Computed values

Sc2HfSe4 (space group Cmmm), wavelength: 633, thickness: 200
functional: PBEsol
lowest principal plasma energy: 3.76 eV
reflectance (633 nm): 26 %
localized surface plasmon resonance quality factor −ε_1/ε_2 at 633 nm: 0.00
lightness L*: 62
a*: -4
color coordinate b*: -4

ScMgCu2 (space group Fm-3m), wavelength: 250, thickness: 10
functional: PBEsol
lowest principal plasma energy: 5.67 eV
median-to-maximum ratio of the plasma frequencies along the three principal axes: 1
reflectance (250 nm): 42 %
localized surface plasmon resonance quality factor −ε_1/ε_2 at 250 nm: 0.03
lightness L*: 72
a*: 2

Ba2MgOsO6 (space group Fm-3m)
functional: r²SCAN
lowest principal plasma energy: 1.60 eV
α_sol (flat surface): 79 %
localized surface plasmon resonance quality factor −ε_1/ε_2 at 633 nm: 0.00
reflectance (633 nm): 18 %
T_vis (daylight, 10 nm thick film): 83 %
polarization-dependent reflectance difference (633 nm): 0 points

palladium ditelluride (PdTe2) (space group Pa-3), wavelength: 250, thickness: 10
functional: PBEsol
lowest principal plasma energy: 2.89 eV
median-to-maximum ratio of the plasma frequencies along the three principal axes: 1
reflectance (250 nm): 47 %
localized surface plasmon resonance quality factor −ε_1/ε_2 at 250 nm: 0.57
lightness L*: 83
a*: -2

LiSb (space group P4/mmm)
functional: r²SCAN
lowest principal plasma energy: 4.57 eV
α_sol (flat surface): 23 %
localized surface plasmon resonance quality factor −ε_1/ε_2 at 250 nm: 0.35
reflectance (250 nm): 47 %
T_vis (daylight, 10 nm thick film): 62 %
polarization-dependent reflectance difference (250 nm): 9 points

TlCu2Se2 (space group I4/mmm)
functional: r2SCAN+rVV10
lowest principal plasma energy: 2.08 eV
α_sol (flat surface): 61 %
localized surface plasmon resonance quality factor −ε_1/ε_2 at 633 nm: 0.00
reflectance (633 nm): 28 %
T_vis (daylight, 10 nm thick film): 51 %
polarization-dependent reflectance difference (633 nm): 8 points

Zr3Ru2Pd (space group P-3m1), wavelength: 633, thickness: 10
functional: PBE
lowest principal plasma energy: 3.87 eV
reflectance (633 nm): 52 %
localized surface plasmon resonance quality factor −ε_1/ε_2 at 633 nm: 0.01
lightness L*: 75
a*: 4
color coordinate b*: -2

Mg3B5C (space group P-62m)
functional: r²SCAN
lowest principal plasma energy: 5.39 eV
α_sol (flat surface): 41 %
localized surface plasmon resonance quality factor −ε_1/ε_2 at 633 nm: 0.25
reflectance (633 nm): 46 %
T_vis (daylight, 10 nm thick film): 65 %
polarization-dependent reflectance difference (633 nm): 51 points

Li12Zn3Al3Sn2 (space group R3m), wavelength: 800, thickness: 10
functional: PBEsol
lowest principal plasma energy: 3.82 eV
median-to-maximum ratio of the plasma frequencies along the three principal axes: 1
width of the transparency window above the lowest plasmon: 0.00 eV
reflectance (800 nm): 81 %
localized surface plasmon resonance quality factor −ε_1/ε_2 at 800 nm: 2.45
lightness L*: 64

PdGe2 (space group Pnnm), wavelength: 633, thickness: 10
functional: PBEsol
lowest principal plasma energy: 4.70 eV
reflectance (633 nm): 53 %
localized surface plasmon resonance quality factor −ε_1/ε_2 at 633 nm: 0.00
lightness L*: 80
a*: -2
color coordinate b*: -2

Lu2InC (space group P63/mmc), wavelength: 633, thickness: 10
functional: PBEsol
lowest principal plasma energy: 0.84 eV
reflectance (633 nm): 53 %
localized surface plasmon resonance quality factor −ε_1/ε_2 at 633 nm: 0.06
lightness L*: 75
a*: -1
color coordinate b*: 14

TlTaSe2 (space group P6_3/mmc), wavelength: 633, thickness: 200
functional: PBEsol
lowest principal plasma energy: 2.94 eV
median-to-maximum ratio of the plasma frequencies along the three principal axes: 1
reflectance (633 nm): 34 %
localized surface plasmon resonance quality factor −ε_1/ε_2 at 633 nm: 0.00
lightness L*: 63
a*: 1